Simulation summary

[PET-OMAD-S (machine-learned potential)] RuIr4 in R-3m (remark: without LO-TO splitting): highest zone-center phonon = 223 cm⁻¹
[DFT (PBEsol)] Th4PNAs2O2 in Pm: formation energy = -2.0 eV per atom
[r2SCAN meta-GGA] BaAgSbSe3 in P21/m: formation energy = -0.9 eV per atom
[vdW-DF3-opt1] SrCa8Bi6 in R-3 (remark: doubtful: it includes the strain energy of another functional's geometry): formation energy = -0.9 eV per atom
[SevenNet-l3i5 (machine-learned potential)] orthorhombic CuSc₃ in Pnma, no. 62, Ni_Cu, substitution level 1/8: substitution energy = -0.6 eV
[DFT (PBEsol)] monoclinic Y₄GeBi₂Te in P2/m, no. 10, neutral V_Bi (site 1 of 2), supercell size: 32 atoms: density of states within about 0.4 eV of the Fermi level = 0.308 states/eV per atom
[DFT (PBEsol)] Be4SiGe3P2Sb2As4 in P1: formation energy = -0.1 eV per atom
[DFT (PBEsol)] Ti10Si7 in P-31m, neutral Ti vacancy (site 2 of 3), 34-atom cell, Si-rich: formation energy = 1.9 eV